Simulation summary

At the SevenNet-0 (machine-learned potential) level, YTi2N3 [I4/mmm] (under an applied pressure of 3 GPa) (remark: without LO-TO splitting) shows a highest-frequency Γ mode without LO–TO splitting of 536 cm⁻¹.
According to DFT (PBEsol), NiIr5 [P-6m2] (remark: without LO-TO splitting) has a highest-frequency Γ mode without LO–TO splitting of 261 cm⁻¹.
At the DFT (PBEsol) level, AgCuAl2O4 [P-6m2] (remark: without LO-TO splitting) shows a highest-frequency Γ mode without LO–TO splitting of 811 cm⁻¹.
At the PET-OMAD-S+D3(BJ) (machine-learned potential) level, SiTe [Cmc21] (-3% biaxial strain in the (010) plane) (remark: doubtful: it relaxed to a cell whose proportions differ from the given one's by over 8%; without LO-TO splitting) shows a highest-frequency Γ mode without LO–TO splitting of 521 cm⁻¹.
At the hybrid DFT (HSE06) level, InAu2Sb [R-3m] (remark: without LO-TO splitting) shows a highest-frequency Γ mode without LO–TO splitting of 116 cm⁻¹.
At the PET-OMat-S (machine-learned potential) level, YTiPt4Al2 [P-6m2] (remark: without LO-TO splitting) shows a highest-frequency Γ mode without LO–TO splitting of 319 cm⁻¹.
At the DFT (PBEsol) level, Y2S3 [Fddd] (remark: without LO-TO splitting) shows a highest-frequency Γ mode without LO–TO splitting of 327 cm⁻¹.
According to DFT (r2SCAN), In3AlAs3Sb [Pmm2] (under an applied pressure of 2 GPa) (remark: without LO-TO splitting) has a highest-frequency Γ mode without LO–TO splitting of 349 cm⁻¹.
According to DFT (PBEsol), Cu3InSb2 [I4/mmm] (remark: without LO-TO splitting) has a highest-frequency Γ mode without LO–TO splitting of 218 cm⁻¹.
According to PET-OMat-S+D3(BJ) (machine-learned potential), ordered In0.5Al0.5P [P3m1] (under an applied pressure of 1 GPa) (remark: without LO-TO splitting) has a highest-frequency Γ mode without LO–TO splitting of 426 cm⁻¹.
According to DFT (PBEsol), Sc2HfN [Immm] (+2.4% biaxial strain in the (001) plane) (remark: without LO-TO splitting) has a highest-frequency Γ mode without LO–TO splitting of 497 cm⁻¹.
At the DFT (r2SCAN) level, Lu2Si2O7 [C2/m] (remark: without LO-TO splitting) shows a highest-frequency Γ mode without LO–TO splitting of 1107 cm⁻¹.
At the DFT (PBEsol) level, KBrCl2 [P6_3/mmc] (remark: without LO-TO splitting) shows a highest-frequency Γ mode without LO–TO splitting of 308 cm⁻¹.
At the DFT (r2SCAN) level, RbScSnBr6 [P312] (remark: without LO-TO splitting) shows a highest-frequency Γ mode without LO–TO splitting of 236 cm⁻¹.
At the PET-OMAD-S (machine-learned potential) level, PtPdAgIn [Pmmm] (remark: without LO-TO splitting) shows a highest-frequency Γ mode without LO–TO splitting of 191 cm⁻¹.
According to DFT (r2SCAN), NaAgF6 [R-3] (-1% strain applied along the [1-100] axis) (remark: without LO-TO splitting) has a highest-frequency Γ mode without LO–TO splitting of 637 cm⁻¹.